Calculated properties

compound; system; functional; remark; result
W(110) (clean surface); "reaction Hf(NMe2)4 → Hf(NMe2)3* + NMe2* (Hf(NMe2)4 = tetrakis(dimethylamido)hafnium) at a full inhibitor layer of isopropanol (bound by iPrOH → C3H7O* + ½ H2; 4.0 per nm²), surface cell area 1.48 nm²"; rev-vdW-DF2//r2SCAN+rVV10; "not checked against measurements; from a constrained structure, not a true saddle"; "transition-state energy (relative to the separated reactants) 1.92 eV; activation barrier (from the adsorbed state) 2.51 eV; shift of the transition-state energy by the inhibitor (inhibited less uninhibited surface, each at its best site) 4.92 eV"
bare Ru(0001); reaction HfCp2Cl2 → Hf(C5H5)2Cl* + Cl* (HfCp2Cl2 = dichlorobis(cyclopentadienyl)hafnium), 1.01 nm² cell; RPBE//r2SCAN+rVV10; "r2SCAN+rVV10 missed its lab check on barriers; a higher saddle may lie on the way; other bonds change too"; "transition-state energy (relative to the separated reactants) 1.14 eV; largest barrier from a minimum on the path itself 0.04 eV"
amorphous SiO2; reaction Si-O + CH3OH → Si-OCH3 + H-O of one molecule with one Si-O bond, at one 1.61 Å bond picked as typical, with the attacked Si bonded to 4 O, and the leaving O to 2 Si at an angle of 158° to the bond; rev-vdW-DF2 on r2SCAN+rVV10 geometries; "barely checked against measurements; a learned potential made the glass; probably about 0.2 eV too low, to judge by coupled cluster on molecules"; "transition-state energy (relative to the free gas and the empty glass) 1.30 eV; activation barrier (from the molecule's lowest state beside the bond) 1.47 eV"
a-Al2O3 with a surface OH coverage of 7.2 per nm²; "reaction [CHO2]* + Mo(CO)6 → [CHO2]Mo(CO)5* + CO at a full inhibitor layer of HCOOH (bound by HCOOH + OH* → CHO2* + H2O; 4.5 per nm²), less one molecule per cell,, surface cell area 1.11 nm²"; ωB97M-V//r2SCAN+rVV10; "not checked against measurements; an unconfirmed saddle; one patch of a glass that a learned potential made; the slab has a lower form"; "transition-state energy (relative to the separated reactants) 0.65 eV; activation barrier (from the adsorbed state) 1.39 eV"
native cobalt oxide, modelled as wurtzite CoO(0001) with 5.7 bridging OH/nm²; "reaction [C4H9S]* + HfCl4 → Cl* + [C4H9S]HfCl3 at a full inhibitor layer of butanethiol (bound by BuSH + OH* → C4H9S* + H2O; 5.7 per nm²), surface cell area 1.40 nm²"; optB88-vdW//r2SCAN+rVV10; "not checked against measurements; from a constrained structure, not a true saddle; this method nearly closes the oxide's gap"; "transition-state energy (relative to the separated reactants) 2.93 eV; activation barrier (from the adsorbed state) 3.36 eV"
a-Si3N4 with 4.3 NH2/nm² and 4.3 NH/nm²; "reaction [CH3O3S]* + HfCl4 → Cl* + [CH3O3S]HfCl3 at a full inhibitor layer of methanesulfonic acid (bound by MeSO3H + NH2* → CH3SO3* + NH3; 3.4 per nm²), surface cell area 1.16 nm²"; ωB97M-V//r2SCAN+rVV10; "not checked against measurements; from a constrained structure, not a true saddle; its edge-sharing tetrahedra may be unusually reactive; one patch of a glass that a learned potential made; the slab has a lower form"; "transition-state energy (relative to the separated reactants) 0.31 eV; activation barrier (from the adsorbed state) 1.91 eV"
Cu(111) (clean surface); "reaction [C2H5O]* + MoO2Cl2 → Cl* + [C2H5O]MoO2Cl at a full inhibitor layer of ethanol (bound by EtOH → C2H5O* + ½ H2; 4.7 per nm²), surface cell area 1.48 nm²"; optB88-vdW//r2SCAN+rVV10; "not checked against measurements; a higher saddle may lie on the way"; "transition-state energy (relative to the separated reactants) -0.95 eV; activation barrier (from the adsorbed state) 0.62 eV"
bare TiN(100); "reaction RuO4 → RuO3* + O* at a full inhibitor layer of N,N-dimethylaniline (bound by PhNMe2 → C8H10N* + ½ H2; 2.2 per nm²), less one molecule per cell,, 1.78 nm² cell"; rev-vdW-DF2//r2SCAN+rVV10; "not checked against measurements; from a constrained structure, not a true saddle; its electronic state is in doubt"; "transition-state energy (relative to the separated reactants) -7.18 eV; shift of the transition-state energy by the inhibitor (inhibited less uninhibited surface, each at its best site) -1.56 eV"
a-HfO2 with a surface OH coverage of 6.7 per nm²; "reaction Hf(NMe2)4 → HfC8H24N4(H)* (in which the surface's O-H bond parts, with what it took from the surface in brackets; Hf(NMe2)4 = tetrakis(dimethylamido)hafnium) at a full inhibitor layer of hexafluoroacetylacetone (enol) (bound by Hhfac + OH* → C5HO2F6* + H2O; 2.5 per nm²), surface cell area 1.19 nm²"; HSE06-D3(BJ)//r2SCAN+rVV10; "not checked against measurements; an unconfirmed saddle; one patch of a glass that a learned potential made"; "transition-state energy (relative to the separated reactants) 0.49 eV; activation barrier (from the adsorbed state) 1.07 eV; shift of the transition-state energy by the inhibitor (inhibited less uninhibited surface, each at its best site) 2.96 eV"
a-Ta2O5 with a surface OH coverage of 4.7 per nm²; "reaction O-H* + Ru(tmm)(CO)3 → O-Ru(CO)3(tmm·H)* (Ru(tmm)(CO)3 = tricarbonyl(trimethylenemethane)ruthenium) at a full inhibitor layer of acetylacetone (enol) (bound by Hacac + OH* → C5H7O2* + H2O; 3.1 per nm²), surface cell area 1.27 nm²"; r2SCAN+rVV10; "not checked against measurements; one patch of a glass that a learned potential made; the slab has a lower form"; "transition-state energy (relative to the separated reactants) 1.20 eV; activation barrier (from the adsorbed state) 1.92 eV; shift of the transition-state energy by the inhibitor (inhibited less uninhibited surface, each at its best site) 0.94 eV; reaction energy (from the separated reactants to the adsorbed products) 0.04 eV"
a-InGaZnO4 with a surface OH coverage of 6.9 per nm²; "reaction HfCl4 → HfCl3* + Cl* at a full inhibitor layer of aniline (bound by aniline + OH* → C6H6N* + H2O; 4.3 per nm²), less one molecule per cell,, surface cell area 1.16 nm²"; r2SCAN+rVV10; "not checked against measurements; from a constrained structure, not a true saddle; one patch of a glass that a learned potential made; the slab has a lower form"; "transition-state energy (relative to the separated reactants) -0.57 eV; activation barrier (from the adsorbed state) 0.69 eV; shift of the transition-state energy by the inhibitor (inhibited less uninhibited surface, each at its best site) 1.28 eV"
disordered RuO2 layer on Ru(0001), with 3.8 OH per nm² (a model of ruthenium's native oxide); reaction O-H* + MoOF4 → O-MoOF3* + HF, 1.57 nm² cell; rev-vdW-DF2//r2SCAN+rVV10; "r2SCAN+rVV10 missed its lab check on barriers; its electronic state is in doubt; one patch of a glass that a learned potential made"; transition-state energy (relative to the separated reactants) -0.76 eV